DFT results

[PET-OMAD-S (machine-learned potential)] tetragonal Y2PtIn (P4/mmm): ΔHf = -0.87 eV/atom
[r²SCAN] hexagonal Mg2BeBN3 (P63/mmc): volume = 10.8 Å³/atom
[PBEsol+DMFT] cobalt triantimonide skutterudite, at 1.5 GPa: calculated VBM–CBM gap = 0.29 eV; vs measured: CoSb3 (skutterudite, Im-3) at ambient pressure: band gap = 0.04 eV (single crystal, Shubnikov-de Haas)
[GGA-PBEsol] monoclinic Mg4TaNbN6 (C2) (remark: doubtful: the cell and its end members may not have kept one structure): mixing enthalpy with respect to C2/m Mg2TaN3 and C2/m Mg2NbN3 = 0.252 meV atom⁻¹
[PET-OMat-S (machine-learned potential)] trigonal Sn2SiC (P3m1), [0001] axis strained by +2%, remaining dimensions unchanged: lowest zone-center optical phonon frequency (negative if imaginary) = 66.91 cm^-1
[r²SCAN] hexagonal PdNiBi (P-62m): volume = 17.7 Å³/atom
[DFT-LDA] L12 PtNi3, under biaxial strain of +1.5% in the (001) plane: density of electronic states g(E) within roughly 0.2 eV on either side of the Fermi level = 1.708 states/eV per atom, mean magnitude of the group velocity on the Fermi surface = 2.485 10⁵ m/s, spin polarization P close to the Fermi level = -63.06 %, maximum spin magnetic moment on a single atom = 0.712 Bohr magnetons
[GGA-PBEsol] tetragonal BaPt2Zn2 (I4/mmm): bulk modulus K = 94 GPa